IrLa3Sn2 in Pnma by DFT (r2SCAN) -> mean Bader basin volume (La) 25.7 Å³, mean Bader basin volume (Ir) 28.5 Å³, mean Bader basin volume (Sn) 37.6 Å³
NiTe4Ti2 in C2/m by DFT (r2SCAN) -> resistivity times mean free path along worst axis 56.4 ×10⁻¹⁶ Ω m², spin polarisation of current 3 %